| Crystal | Symmetry | System | Theory | Result |
|---|---|---|---|---|
| khatyrkite (Al2Cu) | - | - | PET-OMAD-S (machine-learned potential) | lowest zone-center optical phonon frequency (negative if imaginary) 133.1 cm⁻¹ |
| CrB-type YGe | - | under biaxial strain of +1.6% in the (001) plane | HSE06 | lowest zone-center optical phonon frequency (negative if imaginary) 104.9 cm⁻¹ |
| VTiGe4 | C2/m | - | PBEsol | lowest zone-center optical phonon frequency (negative if imaginary) 116.5 cm⁻¹ |
| cubic SrCaCu2 | Fm-3m, no. 225 | - | r2SCAN | lowest zone-center optical phonon frequency (negative if imaginary) 61.54 cm⁻¹; λ_ep 0.498; electron mean free path λ (300 K) 5.970 nm |
| triclinic BaCaGe4S10 | P1, no. 1 | - | PBEsol | lowest zone-center optical phonon frequency (negative if imaginary) 45.14 cm⁻¹ |
| trigonal Hg2SeTe | P3m1, no. 156 | at 0.5 gigapascals | r2SCAN | lowest zone-center optical phonon frequency (negative if imaginary) 14.40 cm⁻¹ |
| alpha-plumbous oxide | P4/nmm, no. 129 | under biaxial strain of +1.5% in the (110) plane | r2SCAN+rVV10 | lowest zone-center optical phonon frequency (negative if imaginary) 82.90 cm⁻¹ |
| trigonal GePb2C2Sn | P3m1, no. 156 | - | PET-OMat-S (machine-learned potential) | lowest zone-center optical phonon frequency (negative if imaginary) 27.40 cm⁻¹ |